Formula & Functional & Grain boundary energy [J m-2] & Excess volume [Å] & Specific resistance γR [fΩ m²] \\
\hline
Σ = 13 (134) boundary in molybdenum & r2SCAN meta-GGA & 1.95 & 0.276 & 0.755 \\